| Formula | Case | Method | Remark | Result |
|---|---|---|---|---|
| near-interface O vacancy in HfO2/SiO2/strained Si0.75Ge0.25(001) (in-plane lattice constant of Si) | 0.3 Å into the Si0.75Ge0.25 from interface 1, the upper (001) face of Si0.75Ge0.25 against SiO2, total charge 0, reaction: Si-Si + H2S → Si-SH + H-Si | r2SCAN+rVV10 + transition-state theory with a kT/h prefactor | one path at one site in one model; an end point may not be fully relaxed; more than one step, with one saddle converged; not checked against measurements | log10 of the zero-point-corrected forward rate per second (at 125 °C) -6.5; log10 of the zero-point-corrected forward rate per second (at 400 °C) 1.7 |
| uncovered (111) face of copper | Cl atom (in Cl4Ta; bonded to Ta, and to Cu of the surface; one of 3 alike) of the adsorbed product of the step TaCl5 → TaCl4* + Cl*, surface coverage 1.14 nm⁻² | RPBE ΔSCF on r2SCAN+rVV10 geometries | its lab check passed, but had no case like this; the product may have lower forms | core-level Cl 2p3/2 binding energy (from the Fermi level, calibrated to one measured line) 198.68 eV |
| single tungsten adatom on Al(111) whose surface layer is a quarter Zr | - | r2SCAN+rVV10 | this method missed its lab check on metal adatoms; the adatom is only metastable, as it can enter the surface; the adatom is metastable, as it's lower once it enters or rearranges the surface; functionals disagree on its spin; the added element's arrangement is assumed | adsorption energy from the free atom (negative if bound) -3.380 eV |
| amorphous In-Ga-Zn oxide (In:Ga:Zn = 1:4:1) | Ga atom (bonded to 4 O; 3.19 Å from the defect) at an O vacancy holding one H (charge -1; as H on metal; the missing O was bonded to 2 Ga and 1 Zn; nearest metals Zn at 1.6 Å, Ga at 1.7 Å, Ga at 1.9 Å, Ga at 3.2 Å and Ga at 3.2 Å) | r2SCAN | such values missed their lab check; a learned potential made the glass; metals trap two of the electrons, and in HSE06 such forms are almost never as stable as charge +1 | quadrupole coupling C_Q of ⁷¹Ga -12.7 MHz; field-gradient asymmetry η 0.76 |
| Ti substituting for Al at the coincidence interface of Al3Sc(111) with N-terminated TiN(111) | one solute atom per 0.87 nm², matched at 1:4 surface cells, rotated by 0°, TiN strained by -3.4% and -3.4% | r2SCAN | not checked against measurements; an idealized interface, with no sites tried inside the TiN | segregation energy from a substitutional site in bulk Al3Sc (negative if bound) (most stable site) -1.58 eV |
| am-In2O3 | In atom (bonded to 5 O; 3.42 Å from the defect) at an O vacancy with one H 2.5 Å away (charge -1; as H on metal; the missing O was bonded to 3 In; the metals nearest to the vacant site are In at 1.7 Å, In at 2.0 Å, In at 2.5 Å, In at 3.3 Å and In at 4.0 Å) | r2SCAN | not checked against measurements; a learned potential made the glass; it may ionize in a larger cell; metals trap two of the electrons, and in HSE06 such forms are almost never as stable as charge +1; without the cell's charged background, about 0.2 eV higher per unit of positive charge; with the core hole its sign may differ | initial-state In 1s binding-energy shift (relative to its element's mean in the defect-free film) -0.39 eV; initial-state In 1s binding-energy shift (relative to the same atom without the defect) -0.09 eV |
| amorphous In-Ga oxide (In:Ga = 1:5) | Ga atom (bonded to 4 O at 1.83 to 1.86 Å) (the 2nd highest in coupling of 3 such), defect-free, quenched sample 3 | r2SCAN with semicore states | such values missed their lab check; a learned potential made the glass | quadrupole coupling C_Q of ⁷¹Ga 14.6 MHz |
| polar Pca2₁ Hf0.5Zr0.5O2 with cation-site fractions of 6.25% La and 3.12% W | stress-free, single Zr15Hf14La2WO64 special quasirandom structure, collective polarization reversal through the Pbcm intermediate with oxygen crossing the cation planes | PBEsol | not checked against measurements | switching barrier 140.9 meV per formula unit; energy of the reversed state relative to the start, with the dopants left in place 3.5 meV per formula unit; spontaneous polarization (half the charge switched along c) 67.8 μC/cm² |
| the gas-phase reaction Mo(MeCp)(CO)(NO) + SiH3NHSiH3 → MoH(N(SiH3)2)(MeCp)(CO)(NO) | second reactant: a molecular model of an imide bridge; surface modeled: silicon nitride | ωB97X-D3(BJ) | the path may end in a higher isomer of the product | H-N distance (broken bond, in the product) 3.57 Å; H-N Mayer bond order (broken bond, in the product) 0.00; Mo-H distance (new bond in the product) 1.69 Å; Mo-H Mayer bond order (new bond in the product) 0.76; Mo-N distance (new bond in the product) 2.11 Å; Mo-N Mayer bond order (new bond in the product) 0.72 |
| GeS2 in non-crystalline form | reaction S-S + H2 → S-H + H-S of one molecule with one S-S bond, at one 2.05 Å bond picked for a low transition state and as typical, with the attacked S bonded to 1 S and 1 Ge, and the leaving S to 1 S and 1 Ge at an angle of 100° to the bond | r2SCAN+rVV10 | not checked against measurements; a learned potential made the glass; includes a lasting rearrangement of the glass | energy of the molecule beside the bond before it reacts (relative to the free gas and the empty glass) 0.16 eV |
| single hydrogen atom at an oxygen vacancy site in amorphous In-W-Zn oxide, cation ratio In:W:Zn = 3:1:2 | 12 sites able to capture electrons sampled, EF − E_CBM = 0 | DD-PBE0 | a learned potential made the glass; not checked against measurements; single trapped electrons weren't searched, and may be lower in hybrids | share of sites whose stable charge is -1 83 %; share of sites whose stable charge is +1 17 % |
| SiClOCH3* dissociation to SiOCH3* + Cl* over Si-terminated HfSi(210) (lattice constants b < c < a) | - | RPBE//rev-vdW-DF2 | not checked against measurements | reaction energy (each species adsorbed separately) -0.34 eV |